DFT results

bare InP(110), surface In atom (bonded to 3 P, and to Cl of the adsorbate; 0.2 Å below the adsorbate-free surface's top heavy atom) beside reacted Cl2 (split into Cl (on In) and Cl (on P)), coverage 0.68 per nm²
functional: r2SCAN+rVV10
remark: other products may be lower
shortest bond length In-P: 2.51 Å
longest bond length In-P: 2.66 Å
bond length In-Cl (to the adsorbate): 2.37 Å